Simulation summary

| Compound | Symmetry | System | Method | Remark | Result | measured |
|---|---|---|---|---|---|---|
| AgP2SbSe6 | C2 | - | DFT-LDA | - | harmonic average of the effective mass of holes over crystal directions 0.621 m_e | - |
| Sb2SSeTe | R3m | (0001) plane strained biaxially by +0.75% | GW (G0W0@PBE) | - | calculated lowest direct band-gap energy E_dir 0.590 eV | - |
| MoAs | I41md | (001) plane strained biaxially by -1% | GGA-PBE | - | calculated electronic band gap 0.00 eV | - |
| Ba2Pd7Hg3O14 | C2/m | under uniaxial strain of +2.4% in the [001] direction, other dimensions fixed | r2SCAN+D3(BJ) | - | mean density of states in a window of roughly ±0.4 eV centred on EF 0.162 states/eV per atom | - |
| Cd2SnSiO6 | R3 | (10-10) biaxial strain, ε∥ = -3.6%, ε⊥ = 0 | AM05 | - | calculated electronic band gap 2.02 eV | - |
| Cd4Ga2O7 | P63/mmc | - | SevenNet-l3i5 (machine-learned potential) | - | heat of formation -1.22 eV/atom | - |
| C5Si7 | P3m1 | pressurized to 4.5 GPa | vdW-DF | doubtful: the k-mesh, or the interpolation on it, may be too coarse | mean density of states in a window of roughly ±0.4 eV centred on EF 0.205 states/eV per atom | - |
| SiO2 | C2/c | under uniaxial strain of -4.5% in the [010] direction, other dimensions fixed | GLLB-SC | - | CBM effective mass 0.58 m_e | SiO2 (amorphous): electron mass = 0.5 m_e (film, tunnelling effective mass, thermally grown thin oxide, Fowler-Nordheim tunnelling) |
| VWSe4 | P-6m2 | - | GGA-PBE | - | calculated electronic band gap 0.00 eV | - |
| Bi2Te3 | - | sheet | HSE06@PBE | - | ionization potential (IP) 5.59 eV | - |
| W3S4Se2 | - | free-standing 2D crystal, -1.2% in-plane biaxial strain | GFN1-xTB (tight binding) | doubtful | CBM effective mass 0.84 m_e | - |
| Ti3VO8 | Cm | -2% biaxial strain in the (001) plane | r2SCAN meta-GGA | - | magnetic moment per atom 0.08 μB/atom | - |
| NiAgCu4Al2 | R3m | - | PET-OMat-S (machine-learned potential) | - | bulk elastic modulus 133 GPa | - |
| Fe6CoNi5 | P4/mmm | +1% biaxial strain in the (001) plane | MEAM (force field) | - | strain energy per atom 2.015 meV per atom; mean in-plane stress (negative in compression) 2.688 GPa | - |
| HfSnS4 | P3m1 | - | r2SCAN+D3(BJ) | - | elastic tensor component C13 9.41 GPa; elastic tensor component C33 33.30 GPa; elastic tensor component C44 7.80 GPa; polycrystalline Poisson's ratio ν (Hill average) 0.241 | - |
| Ge3Zr2TiO9 | Amm2 | - | SevenNet-0 (machine-learned potential) | - | heat of formation -2.28 eV/atom | - |